Simulation summary

| Compound | Space group | Case | Theory | Remark | Result |
|---|---|---|---|---|---|
| reaction Sc(N(CH3)2)3(g) + 3/2 [AlCl3]2(g) + 3 H2(g) → Al3Sc(s) + 3 HCN(g) + 3 CH4(g) + 9 HCl(g) | - | - | ωB97M(2) with measured sublimation enthalpies and rev-vdW-DF2's formation energy of the solid | the same calculation in ωB97M-V missed its lab check | enthalpy of reaction at 298 K 12.70 eV |
| carbon (C) | Fd-3m, no. 227 | aluminum in an interstitial position (Al_i), charge -1, no free-carrier scattering, 1e20 defects/cm³ | HSE06 (partly with r²SCAN force constants) + T-matrix and Boltzmann transport | the same calculation in r2SCAN missed its lab check on dopants that give free carriers; from a small supercell, whose images affect the defect strongly | average phonon-defect relaxation rate 1/τ at 4 THz, force-constant change only 0.77 ns⁻¹; average phonon-defect relaxation rate 1/τ at 6 THz, force-constant change only 4.5 ns⁻¹; average phonon-defect relaxation rate 1/τ at 8 THz, force-constant change only 18 ns⁻¹; average phonon-defect relaxation rate 1/τ at 12 THz, force-constant change only 140 ns⁻¹; average phonon-defect relaxation rate 1/τ at 16 THz, force-constant change only 230 ns⁻¹; average phonon-defect relaxation rate 1/τ at 24 THz, force-constant change only 230 ns⁻¹ |
| quartz (silica) | P3221, no. 154 | vacancy–boron defect pair (Va_O–B_Si), charge 0, spin 1/2, about C1 symmetry | DD-PBE0 on HSE06 geometries | - | net spin magnetization summed over all B sites 0.02 electrons; net spin magnetization summed over all O sites 0.25 electrons; net spin magnetization summed over all Si sites 0.73 electrons |
| tantalum (Ta) | Im-3m, no. 229 | in shear on (001) along [100], other stresses relaxed | r2SCAN meta-GGA | - | elastic strain energy per atom at a shear strain of 1.4% 0.8 meV per atom; elastic strain energy per atom at a shear strain of 3.5% 5.1 meV per atom; elastic strain energy per atom at a shear strain of 7% 20.3 meV per atom; elastic strain energy per atom at a shear strain of 10.5% 42.4 meV per atom; elastic strain energy per atom at a shear strain of 14% 71.3 meV per atom; elastic strain energy per atom at a shear strain of 17.5% 111.3 meV per atom |
| monoclinic hafnium oxide | - | hydrogen–strontium defect pair (H_i–Sr_Hf), net spin 0 μB at charge +1 and 1 μB at charge 0 | HISS | one charge is never the lowest (negative U); this method missed its lab check | donor level (0/+1) above Ev 1.56 eV; donor level (0/+1) below Ec 5.02 eV |
| alpha-gallium oxide | R-3c, no. 167 | tantalum substituting for gallium (Ta_Ga), charge +2, no free-carrier scattering, 1e20 defects/cm³ | PBEsol (partly with r²SCAN force constants) + T-matrix and Boltzmann transport | the same calculation in r2SCAN missed its lab check on dopants that give free carriers; the defect's scattering is probably a little low | average phonon-defect relaxation rate 1/τ at 1.5 THz, force-constant change only 1.5 ns⁻¹; average phonon-defect relaxation rate 1/τ at 2 THz, force-constant change only 6.2 ns⁻¹; average phonon-defect relaxation rate 1/τ at 3 THz, force-constant change only 78 ns⁻¹; average phonon-defect relaxation rate 1/τ at 4 THz, force-constant change only 81 ns⁻¹; average phonon-defect relaxation rate 1/τ at 6 THz, force-constant change only 78 ns⁻¹; average phonon-defect relaxation rate 1/τ at 8 THz, force-constant change only 130 ns⁻¹ |
| diamond cubic Si | Fd-3m | Sb on Si's site, charge +1, no free-carrier scattering, 1e20 defects/cm³ | r²SCAN + T-matrix and Boltzmann transport | this method missed its lab check on dopants that give free carriers | average rate of phonon scattering by defects at 1 THz 0.37 ns⁻¹; average rate of phonon scattering by defects at 1.5 THz 2.7 ns⁻¹; average rate of phonon scattering by defects at 2 THz 17 ns⁻¹; average rate of phonon scattering by defects at 3 THz 300 ns⁻¹; average rate of phonon scattering by defects at 4 THz 85 ns⁻¹; average rate of phonon scattering by defects at 6 THz 68 ns⁻¹ |
| As2Se3 | C2/m | C on As's site, on the 4i site with 3 Se neighbours at a mean 2.47 Å | DD-RSH-CAM | this method missed its lab check | transition level (−1/+1) above Ev 0.69 eV; transition level (−1/+1) below Ec 0.24 eV |
| *CH3CCHCCH2 → *CH3CCHCCH + *H on NiSi2(111) (Si-terminated) | - | - | optB88-vdW//rev-vdW-DF2 | not checked against measurements | energy of reaction with all species adsorbed separately 0.54 eV |
| the reaction BF3* → BF2* + F* on Rh(111) | - | - | r²SCAN+rVV10//rev-vdW-DF2 | the same calculation in rev-vdW-DF2 missed its lab check; the slab's lower magnetic state isn't used | ETS − EIS, with the adsorbed reactant as initial state 0.94 eV; transition-state energy referenced to the vapour-phase reactant 0.60 eV |
| gaseous Ir(NH2)3 | - | name: triamidoiridium | ωB97M-V//ωB97X-D3(BJ) | - | Ir 5d contribution to the orbital from which the electron is removed in vertical ionisation 71 %; Ir 6s contribution to the orbital from which the electron is removed in vertical ionisation 24 %; N 2p contribution to the orbital from which the electron is removed in vertical ionisation 4 %; hole-orbital RMS radius (vertical ionisation) 1.3 Å |
| wurtzite AlN with Hf replacing Al at the 180° domain wall on (21-30) | - | an IDB* with a kink every 2½ cells, whose step moves those kinks, at +4% biaxial strain across the polar axis, charge +1, one defect per 83 Å² of wall | HSE06 on r²SCAN+rVV10 geometries | not checked against measurements; uncorrected for its images' field, which can attract the wall | Eb to the domain wall (positive if attractive) 0.142 eV; absolute energy difference between the two domains 0.000 eV |
| gas-phase reaction Se(OiPr)2 → Se(OH)(OiPr) + propene | - | - | PBE0-D3(BJ) | not checked against measurements | molar enthalpy of reaction, Δ_rH_m, at 298 K 80.6 kJ/mol; entropy of reaction, ΔS_rxn (T = 298 K, P = 1 bar) 191 J/(mol K) |
| GaAs(110) clean surface | - | reaction SiH4(g) → SiH3* + H* (dissociative adsorption; SiH3 goes to the As atom and H to the Ga atom) at two bonded surface atoms (bare Ga and bare As), 1.35 nm² cell | ωB97M-V//r²SCAN+rVV10 | r2SCAN+rVV10 missed its lab check on barriers; a lower path may exist | transition-state energy relative to the adsorbed state 1.40 eV; TS energy vs. separated reactants 1.02 eV; ΔE‡_rev 1.74 eV; Ea,overall (largest energy increase from any state to a later one) 1.40 eV |
| gas-phase dissociative electron attachment e⁻ + AsEt → As⁻ + C2H5 | - | - | r²SCAN-D4//ωB97X-D3(BJ) | not checked against measurements | thermodynamic energy threshold E_thr at 0 K 1.32 eV |
| tetragonal (P42/nmc) Hf0.5Zr0.5O2 with Sc on 12.5% of the cation sites and compensating vacancies on 3.12% of the O sites | - | clamped to the polar phase's (111) plane at -2% biaxial strain, in its own lowest orientation, one quasi-random Hf14Zr14Sc4O62 cell | r2SCAN meta-GGA | not checked against measurements; the tetragonal cell is distorted, and is tetragonal only on average | minimum pseudocubic lattice parameter 5.064 Å; length of the middle pseudocubic axis 5.080 Å; longest pseudocubic axis 5.155 Å |
| polar orthorhombic (Pca21) ZrO2 with Ce on 12.5% of the cation sites, with the dopants filling adjacent cation planes in turn, normal to the polar phase's a axis | - | stress-free, Zr28Ce4O64 cell, uniform polarization reversal with the polar and spacer layers swapping roles | r2SCAN meta-GGA | not checked against measurements | polarization switching barrier 25.4 meV per formula unit; energy of the switched state relative to the initial state, with the dopant sites unchanged -0.1 meV per formula unit; c-axis spontaneous polarization, half the polarization change on switching 47.6 μC cm⁻² |
| the gas-phase dissociative electron attachment e⁻ + SiEt(NMe2)2 → SiEt(NMe2) + NMe2⁻ | - | - | PBE0-D3(BJ)//ωB97X-D3(BJ) | not checked against measurements | thermodynamic energy threshold E_thr at 0 K 1.89 eV |
| gadolinium-doped wurtzite AlN (33.3% of cation sites) | - | stress-free, one quasi-random Al32Gd16N48 cell, single domain | r²SCAN+rVV10 | - | e33^clamped-ion -0.60 C/m²; internal-strain part of the piezoelectric stress constant e33 2.41 C/m²; elastic stiffness coefficient C33, clamped-ion contribution 358 GPa |
| a-Na2Si2O5 | - | reaction Na-O + H2O → Na-OH + H-O of one molecule with one Na-O bond, at one 2.2 Å bond picked as typical, with the attacked Na bonded to 6 O, and the leaving O to 1 Si and 3 Na at angles of 93°, 103° and 124° to the bond | rev-vdW-DF2 on r²SCAN+rVV10 geometries | the same calculation in r2SCAN+rVV10 missed its lab check on reaction energies; a learned potential made the glass; other bonds change too; the search is unsure in glasses with a metal; the attacked bond doesn't fully break | energy of the product minus that of the free molecule plus the empty glass 0.30 eV |
| 4H-SiC(0001), with one H on each top Si atom, after adsorbing 8.1 H per nm² | - | 0.98 nm² cell | r²SCAN+rVV10 | a rebuilt layer, which a real surface needn't reach; from a provisional projection; on the hexagonally stacked one of this polytype's two terraces | ⟨ICOHP⟩ of H–C bonds, added H bound to 1 C -8.63 eV; mean hydrogen–carbon bond order (ICOBI) for added hydrogen bound to 1 C 0.91 |
| the gas-phase reaction [Au(iPr-fmd)]2 → 2 Au(iPr-fmd) | - | iPr-fmd: N,N'-diisopropylformamidinato | a collision-limit estimate on ωB97M(2)//PBE0-D3(BJ) | not checked against measurements | log10 k∞ (s⁻¹), upper bound, 200 °C -38.0; log10 k∞ (s⁻¹), upper bound, 300 °C -27.4; log10 k∞ (s⁻¹), upper bound, 400 °C -20.0 |
| non-crystalline HfO2 layer over a non-crystalline InGa3Zn2O8 underlayer | - | O vacancy with added F (charge +1; 0.8 Å into the amorphous InGa3Zn2O8 from the interface; nearest its centre are F at 0.0 Å, Ga at 1.9 Å and Zn at 2.0 Å) in a stack | PBEsol on HSE06 geometries | atoms' shifts narrowly missed their lab check; one small model of the interface; includes a wider rearrangement of the stack | defect-induced O 1s core-level binding-energy shift without final-state effects, for an individual atom 2.9 Å from the defect centre 0.32 eV; initial-state O 1s BE shift due to the defect for the atom with the lower of 2 distinct values 3.0 Å from its center 0.00 eV; defect-induced O 1s XPS binding energy shift in the initial-state approximation for the one atom of the higher-valued of 2 types located 3.0 Å from the center of the defect 0.30 eV; defect-induced O 1s core-level binding-energy shift without final-state effects, for an individual atom 3.3 Å from the defect centre 0.40 eV; defect-induced Hf 4f core-level binding-energy shift without final-state effects, for an individual atom 3.6 Å from the defect centre 0.15 eV; defect-induced O 1s core-level binding-energy shift without final-state effects, for an individual atom 3.6 Å from the defect centre 0.14 eV |
| O-transfer step from adsorbed CH3C(CH3)(O)N to the Cu(111) surface, CH3C(CH3)(O)N* → CH3C(CH3)N* + O* | - | - | rev-vdW-DF2 | not checked against measurements | energy of reaction with all species adsorbed separately -0.58 eV |
| ZnInGaO4 | R3m | Fe on In's site, ordered model, charge +2, 3 unpaired electrons, no free-carrier scattering, 1e20 defects/cm³, averaged over directions | PBEsol (partly with r²SCAN force constants) + T-matrix and Boltzmann transport | the same calculation in r2SCAN missed its lab check on dopants that give free carriers; the defect's scattering is probably a little low; leaves out scattering by the defect's spin or reorientation; the change in the bonds probably reaches beyond the atoms calculated; the real, disordered material conducts heat much less well; probably a little high, from the phonon mesh | lattice thermal conductivity reduction at room temperature 21 %; Δ(1/κ) at room temperature 12 m K/kW |
| isolated neutral Ti–Cu atom pair | - | lowest electronic state found, the interaction energy over the bare nuclei's repulsion | scalar-relativistic r²SCAN | not checked against measurements | V(r)/[Z₁Z₂e²/(4πε₀r)] at a separation of 0.2 Å 0.254; V(r)/[Z₁Z₂e²/(4πε₀r)] at a separation of 0.25 Å 0.193; V(r)/[Z₁Z₂e²/(4πε₀r)] at a separation of 0.3 Å 0.149; V(r)/[Z₁Z₂e²/(4πε₀r)] at a separation of 0.35 Å 0.118; V(r)/[Z₁Z₂e²/(4πε₀r)] at a separation of 0.4 Å 0.0956; V(r)/[Z₁Z₂e²/(4πε₀r)] at a separation of 0.45 Å 0.0776 |
| In-Ga-Zn oxide (amorphous, 5:1:3 metal atomic ratio) | - | O atom (bonded to 2 In and 1 Ga; to 2 In, 1 Ga and 1 Zn without the defect; 3.02 Å from the defect) at interstitial H (charge +1; as a hydroxyl; nearest metals Zn at 2.6 Å, In at 2.8 Å, Zn at 2.8 Å, In at 2.9 Å and Ga at 3.0 Å) | HSE06 on r²SCAN geometries | such values missed their lab check; a learned potential made the glass; includes a lasting rearrangement of the glass | electric quadrupole coupling constant C_Q of the O-17 nucleus 3.47 MHz |
| H transfer from NH3* to Me-amd* to form HMe-amd* and NH2* on Ru(10-11) | - | HMe-amd: N,N'-dimethylacetamidine, Me-amd: N,N'-dimethylacetamidinate | optB88-vdW//rev-vdW-DF2 | the same calculation in rev-vdW-DF2 missed its lab check; the barrier may be too low, as DFT didn't follow the whole path | transition-state energy relative to the separately adsorbed reactants 0.92 eV |
| gas-phase dissociation Mo(NtBu)Me → MoMe + NtBu | - | - | r²SCAN-D4//ωB97X-D3(BJ) | not checked against measurements | dissociation energy at 0 K 4.05 eV |
| Lu2Cu2In | P4/mbm | r2SCAN structure | HSE06 + Boltzmann transport with a constant relaxation time | the same calculation in r2SCAN missed its lab check on Hall coefficients for a constant mean free path; so anisotropic that a polycrystal's value can lie far from the mean | ordinary Hall coefficient for B ∥ a and ωcτ ≪ 1 at 295 K (RH < 0 for electrons) 2.28 ×10⁻¹⁰ m³/C; low-field ordinary Hall coefficient RH at 295 K for B ∥ c 1.13 ×10⁻¹⁰ m³/C; ordinary Hall coefficient R0 in the weak-field limit at 295 K, averaged over directions (negative for electron-like carriers) 1.90 ×10⁻¹⁰ m³/C |
| Pt(CH3)2(CO)2 + SiH2Cl2 → Pt(CH3)Cl(CO)2 + SiH2ClCH3 (gas-phase ligand exchange) | - | - | PBE0-D3(BJ)//ωB97X-D3(BJ) | not checked against measurements; part of the path wasn't followed, so the barrier may be higher | 298 K activation enthalpy for the singlet channel measured from the separated-reactant asymptote 159.5 kJ/mol |
| C6* (chain) → CCCC* + C2* on Si-terminated NbSi2(10-12) | - | chain-C6: a chain of bare carbon atoms | optB88-vdW//rev-vdW-DF2 | the same calculation in rev-vdW-DF2 missed its lab check | ETS − EIS, with the adsorbed reactant as initial state 0.97 eV |